[r2SCAN] BaMnWO6 [P312], +1% uniaxial strain along [11-20] (remark: without LO-TO splitting): ω_max(Γ) = 798 cm^-1
[r2SCAN] ordered Zr2Ge0.5Si0.5 [I422]: lowest ω_opt(Γ) (< 0 if imaginary) = 139.6 cm^-1
[r2SCAN+D3(BJ)-ATM] ordered La2Ti2Si0.5Ge0.5O9 [Cm] (remark: doubtful: the cell and its end members may not have kept one structure): enthalpy of mixing ΔH_mix from the C2/m end members La2Ti2SiO9 and La2Ti2GeO9 = -0.728 meV/atom
[HSE06] MgAg2SnS4 [P-42m], -1% biaxial strain in the (001) plane: calculated energy gap = 1.7 eV
[MACE-MPA-0+D3(BJ) (machine-learned potential)] Hf2N2Se [Immm]: formation energy from the elements = -1.7 eV/atom
[WC] LiTiPdAl [F-43m]: average volume per atom = 14 A^3/atom
[DD-r2SCANH] CdZn6Te7 [R3m]: calculated minimum direct band gap = 2.183 eV
[r2SCAN] ScHfAl [P4/nmm]: ab-plane electron-phonon resistivity at 300 K = 58.77 uOhm cm, phonon-limited electrical resistivity ρc at 300 K = 112.0 uOhm cm, λep = 0.607, electronic MFP λe (T = 300 K) = 2.983 nm
[PBEsol] wurtzite beryllium selenide [P6_3mc]: average volume per atom = 17 A^3/atom
[HSE06] Sn2Te5 [C2/m]: formation energy from the elements = -0.1 eV/atom
[LDA] As2SO6 [C2/c]: CBM effective mass = 1.28 m0
[LDA] HfGa7 [Fm-3m]: average volume per atom = 17 A^3/atom
[vdW-DF-cx] Mo2CrMn3 [R-3m]: density of states within about 0.2 eV of the Fermi energy = 1.492 states/eV per atom
[HISS] TaNi2 [P6/mmm]: calculated energy gap = 0.0 eV
[PBEsol] ordered Mg0.4Cd0.6Se0.6Te0.4 [R3m], uniaxial strain ∥ [0001]: -3.6%, transverse dimensions constant (remark: without LO-TO splitting): ω_max(Γ) = 321 cm^-1
[MACE-MPA-0 (machine-learned potential)] Na2SrPbCl6 [R3]: bulk elastic modulus = 20 GPa